gaseous AlMe3(PMe3), name: trimethyl(trimethylphosphine)aluminium by ωB97M-V without VV10//ωB97X-D3(BJ) -> permanent electric dipole moment 5.24 D
gaseous SiOCl2, name: dichlorooxosilicon by ωB97M-V without VV10//ωB97X-D3(BJ) -> permanent electric dipole moment 3.27 D
Mg + Ca system (two neutral atoms in free space), lowest state identified, negative values mean the calcium end is negative by scalar-relativistic r2SCAN -> dipole moment at a separation of 0.4 Å 0.15 D, dipole moment at a separation of 0.45 Å -0.37 D, dipole moment at a separation of 0.5 Å -0.54 D, dipole moment at a separation of 0.6 Å 2.97 D, dipole moment at a separation of 0.7 Å 3.35 D, dipole moment at a separation of 0.8 Å 3.23 D
gaseous Se(SH)2 by PBE0-D3(BJ) -> total dipole moment 0.04 D, HOMO eigenvalue -7.25 eV, calculated HOMO-LUMO energy gap 5.51 eV, ZPVE 51.5 kJ/mol, molar entropy under standard conditions of pressure, 298 K 313 J/(mol K), strongest infrared absorption peak, harmonic wavenumber 385 cm-1
gaseous Ge(iPr-fmd)2, iPr-fmd: N,N'-diisopropylformamidinato by PBE0-D3(BJ) -> total dipole moment 2.14 D, HOMO eigenvalue -5.75 eV, calculated HOMO-LUMO energy gap 5.49 eV, ZPVE 1137.2 kJ/mol, molar entropy under standard conditions of pressure, 298 K 691 J/(mol K), strongest infrared absorption peak, harmonic wavenumber 1670 cm-1
gaseous La(OiPr)3 by PBE0-D3(BJ) -> total dipole moment 3.05 D, HOMO eigenvalue -6.96 eV, calculated HOMO-LUMO energy gap 5.81 eV, ZPVE 764.3 kJ/mol, molar entropy under standard conditions of pressure, 298 K 627 J/(mol K), strongest infrared absorption peak, harmonic wavenumber 1018 cm-1
gaseous SiMeI2, name: diiodo(methyl)silicon by ωB97M-V without VV10//ωB97X-D3(BJ) -> permanent electric dipole moment 1.74 D
Ge + Br system (two neutral atoms in free space), lowest state identified, negative values mean the bromine end is negative by scalar-relativistic r2SCAN -> dipole moment at a separation of 0.25 Å -0.50 D, dipole moment at a separation of 0.3 Å 3.37 D, dipole moment at a separation of 0.35 Å 3.00 D, dipole moment at a separation of 0.4 Å 2.38 D, dipole moment at a separation of 0.45 Å 1.42 D, dipole moment at a separation of 0.5 Å 0.87 D
Zn + W system (two neutral atoms in free space), lowest state identified, negative values mean the tungsten end is negative by scalar-relativistic r2SCAN -> dipole moment at a separation of 0.8 Å 3.43 D, dipole moment at a separation of 0.9 Å 3.46 D, dipole moment at a separation of 1 Å 4.24 D, dipole moment at a separation of 1.1 Å 4.29 D, dipole moment at a separation of 1.2 Å 3.85 D, dipole moment at a separation of 1.3 Å 2.62 D
gaseous CF2Cl2 by PBE0-D3(BJ) -> total dipole moment 0.43 D, HOMO eigenvalue -9.46 eV, calculated HOMO-LUMO energy gap 8.53 eV, ZPVE 34.7 kJ/mol, molar entropy under standard conditions of pressure, 298 K 301 J/(mol K), strongest infrared absorption peak, harmonic wavenumber 902 cm-1
C + I system (two neutral atoms in free space), lowest state identified, negative values mean the iodine end is negative by scalar-relativistic r2SCAN -> dipole moment at a separation of 0.2 Å -2.09 D, dipole moment at a separation of 0.25 Å -2.37 D, dipole moment at a separation of 0.3 Å -2.79 D, dipole moment at a separation of 0.35 Å -3.72 D, dipole moment at a separation of 0.4 Å 2.68 D, dipole moment at a separation of 0.45 Å 2.60 D
gaseous ReCp(CO)2(thf), thf: tetrahydrofuran by PBE0-D3(BJ) -> total dipole moment 6.05 D, HOMO eigenvalue -5.37 eV, calculated HOMO-LUMO energy gap 4.79 eV, ZPVE 581.4 kJ/mol, molar entropy under standard conditions of pressure, 298 K 524 J/(mol K), strongest infrared absorption peak, harmonic wavenumber 1968 cm-1
gaseous InMe2(tBu) by PBE0-D3(BJ) -> total dipole moment 0.13 D, HOMO eigenvalue -6.16 eV, calculated HOMO-LUMO energy gap 5.23 eV, ZPVE 499.1 kJ/mol, molar entropy under standard conditions of pressure, 298 K 479 J/(mol K), strongest infrared absorption peak, harmonic wavenumber 2983 cm-1
Cl + Ir system (two neutral atoms in free space), lowest state identified, negative values mean the iridium end is negative by scalar-relativistic r2SCAN -> dipole moment at a separation of 0.7 Å 1.39 D, dipole moment at a separation of 0.8 Å 3.41 D, dipole moment at a separation of 0.9 Å 0.03 D, dipole moment at a separation of 1 Å -0.72 D, dipole moment at a separation of 1.1 Å 0.22 D, dipole moment at a separation of 1.2 Å 0.65 D
gaseous Al2(NMe2)4(Me)2, from the crystal with space group P21/c, 4 formula units per primitive cell, hypothetical packing copied from the Ga analogue, an ordered model of a disordered crystal by rev-vdW-DF2 -> dipole moment magnitude 0.42 D, mean distance between bonded aluminum and nitrogen atoms 1.930 Å, mean distance between bonded aluminum and carbon atoms 1.974 Å
gaseous SnCl3(O2CH) by PBE0-D3(BJ) -> total dipole moment 2.75 D, HOMO eigenvalue -9.34 eV, calculated HOMO-LUMO energy gap 6.48 eV, ZPVE 72.9 kJ/mol, molar entropy under standard conditions of pressure, 298 K 414 J/(mol K), strongest infrared absorption peak, harmonic wavenumber 1647 cm-1
gaseous SiF2ClBr, name: bromochlorodifluorosilane by ωB97M-V without VV10//ωB97X-D3(BJ) -> permanent electric dipole moment 0.80 D, electronic contribution to the mean static polarizability 8.41 Å³
gaseous InMe3(NCMe), name: (acetonitrile)trimethylindium by ωB97M-V without VV10//ωB97X-D3(BJ) -> permanent electric dipole moment 6.87 D
Ga + W system (two neutral atoms in free space), lowest state identified, negative values mean the tungsten end is negative by scalar-relativistic r2SCAN -> dipole moment at a separation of 1.4 Å 2.43 D, dipole moment at a separation of 1.5 Å 2.15 D, dipole moment at a separation of 1.6 Å 1.82 D, dipole moment at a separation of 1.8 Å 1.08 D, dipole moment at a separation of 2 Å 1.28 D, dipole moment at a separation of 2.2 Å 1.35 D
an isolated pair of neutral As and Au atoms, lowest electronic state found, positive if the Au end is positive by scalar-relativistic r2SCAN -> dipole moment at a separation of 0.8 Å -1.56 D, dipole moment at a separation of 0.9 Å -0.37 D, dipole moment at a separation of 1 Å -1.11 D, dipole moment at a separation of 1.1 Å -1.23 D, dipole moment at a separation of 1.2 Å -0.54 D, dipole moment at a separation of 1.3 Å -0.01 D
gaseous AsF5, from the crystal with space group P63/mmc, 2 formula units per primitive cell by rev-vdW-DF2 -> dipole moment magnitude 0.00 D, lowest harmonic vibrational wavenumber 113 cm-1, mean distance between bonded arsenic and fluorine atoms 1.728 Å
gaseous Hf(OMe)4(SMe2) by PBE0-D3(BJ) -> total dipole moment 1.75 D, HOMO eigenvalue -6.85 eV, calculated HOMO-LUMO energy gap 6.60 eV, ZPVE 635.8 kJ/mol, molar entropy under standard conditions of pressure, 298 K 665 J/(mol K), strongest infrared absorption peak, harmonic wavenumber 1220 cm-1
gaseous [GaMe2(OtBu)]2 by PBE0-D3(BJ) -> total dipole moment 0.04 D, HOMO eigenvalue -6.77 eV, calculated HOMO-LUMO energy gap 6.44 eV, ZPVE 1043.7 kJ/mol, molar entropy under standard conditions of pressure, 298 K 693 J/(mol K), strongest infrared absorption peak, harmonic wavenumber 1223 cm-1
gaseous W(CH3N(CH3)NH)Cl5 by ωB97X-D3(BJ) -> magnitude of the dipole moment 8.76 D